Computed values

| crystal | case | method | remark | coverage-induced shift of the transition-state energy from its clean-surface value, both relative to the gas phase [eV] |
|---|---|---|---|---|
| the reaction HCOOH* → CHOH* + O* on Ru(0001) precovered with 1.9 chd per nm² | 1.59 nm² cell, chd: 1,3-cyclohexadiene | rev-vdW-DF2 | this method missed its lab check on clean surfaces' barriers; the clean surface's cell may differ in width | 0.14 |
| MoOCl4(ads) → MoOCl3(ads) + Cl(ads) on Mo(321) at a CO precoverage of 7.2 nm⁻² | periodic surface cell of 1.11 square nanometres | r²SCAN+rVV10//rev-vdW-DF2 | the same calculation in rev-vdW-DF2 missed its lab check on clean surfaces' barriers; the layer rearranges into a higher form than its reference, and a lower one may exist | 3.05 |